DFT results

We ran AM05 on the (100) AuFe2Rh surface in I4/mmm (3.8 Å thick film) and found that its vacuum work function is 4.52 eV.

When a thin (10-10)-oriented layer of Ba7CaSr4 (~12 Å thick, indexed on the ordered crystal's axes, outermost Ba replaced by Rb) is calculated with r²SCAN, the vacuum work function is 2.20 eV.

When the (110) BaHg2 surface in Imma (6.5 Å thick film) is calculated with r²SCAN, the vacuum work function is 2.77 eV.

We ran HSE on the (11-20) surface of Ta3Ru4Al in R-3m (4.4 Å film) and found that its vacuum work function is 4.56 eV.

We ran GGA-PBEsol on the (100) CuFeSb surface in P4/nmm (7.7 Å thick film) and found that its vacuum work function is 4.53 eV.

We ran TASK on the (11-20) Ba6IrPt surface in R-3 (11.4 Å thick film) and found that its vacuum work function is 1.58 eV.

When the (100) NbTa2W5 surface in I4/mmm (11.3 Å thick film) is calculated with HSE12s, the vacuum work function is 4.88 eV.

When the (100) Cu2FeRh surface in I-4m2 (5.5 Å thick film) is calculated with r²SCAN, the vacuum work function is 4.60 eV.

When the (100) surface of EuIr2Si2 in I4/mmm (6.1 Å film) is calculated with r²SCAN, the vacuum work function is 4.21 eV.

When a thin (101)-oriented layer of AgAs2Sc (~11 Å thick, indexed on the ordered crystal's axes) is calculated with HSE, the vacuum work function is 3.42 eV.

When the (100) PtRh4 surface in I4/m (9.0 Å thick film) is calculated with GGA-PBEsol, the vacuum work function is 4.93 eV.

When the (010) Ca3Ga2Ge2 surface in Immm (8.9 Å thick film) is calculated with HSE, the vacuum work function is 3.49 eV.

When the (100) surface of BaPtGa3 in I4mm (11.2 Å film) is calculated with GGA-PBEsol, the vacuum work function is 3.61 eV.

When the (110) surface of Sc2SbTe in P4/mmm (11.6 Å film) is calculated with LDA, the vacuum work function is 4.00 eV.

We ran r2SCAN+SOC on the (010) AuZn5 surface in P21/m (12.0 Å thick film) and found that its vacuum work function is 4.09 eV.

We ran r2SCAN+SOC on the (100) Ga4Mg3Zn surface in Immm (7.5 Å thick film) and found that its vacuum work function is 3.43 eV.